DFT results

Crystal	experimental value	Theory	Energy above hull [meV/atom]	Cohesive energy [eV/atom]	Density [g/cm³]	Formation energy with spin-orbit coupling [eV/atom]
rhombohedral CdO3Sn	CdO3Sn (perovskite type, Pnma): density 7.615 g/cm³ (X-ray cell volume)	r2SCAN	1	4.21	7.13	-1.638